Q: What does PBE give for YTi₂NbO₈ (yttrium titanium niobium oxide) (I4̄)?
A: The V/N is 11.2 Å^3/atom.